1. B2C (P4/mbm): HSE06 theoretical least direct gap 3.05 eV, density 1.85 g/cm³, energy above competing phases 172 meV/atom
2. FeAg2O4 (Fd-3m): r2SCAN largest atomic moment 1.38 μB, magnetisation 0.00 T, lead of parallel spins over the best other order -11 meV per magnetic atom
3. Cs3OCl (R-3), gap: HSE06: the Bethe-Salpeter equation (on r²SCAN's bands, from HSE06's gap) photon energy of the first bright exciton (counted from HSE06's gap) 2.09 eV
4. Co3LuB2 (P6/mmm), spin-unpolarized: r2SCAN density 9.95 g/cm³, cohesive energy 5.58 eV/atom, states at Fermi level 0.509 per eV per atom